DFT results

DFT (PBEsol) gives the band of the symmetric C-H stretch of CH3 bonded to Al (one mode per cell) at the reacting site before the step O-AlMe(OiPr)* + H2O → O-Al(OH)(OiPr)* + CH4 (earlier: AlMe2(OiPr) monomer binds at O-H and loses Me as CH4) on a-InGaZnO4 (6.9 OH/nm²) (supercell cross-section 1.2 nm²) (remark: such values missed their lab check in r2SCAN+rVV10; one small patch, and a learned potential made the glass) an ω_harm of 2946 cm-1. rev-vdW-DF2 predicts that the band of the Si-O stretch of OH bonded to Si (mixed with the bend of OH bonded to Si; motion of the slab's own bonds; the lower in wavenumber of 2 such; one mode per cell) at the reacting site before the step O-Hf(C5H5)2Cl* + H2O → O-Hf(C5H5)2(OH)* + HCl (earlier: HfCp2Cl2 binds at O-H and loses Cl as HCl) on hydroxylated α-cristobalite SiO2(101) (single silanols, 4.9 OH/nm²) (supercell cross-section 1.6 nm²) (remark: such values missed their lab check in r2SCAN+rVV10) has an ω_harm of 866 cm-1.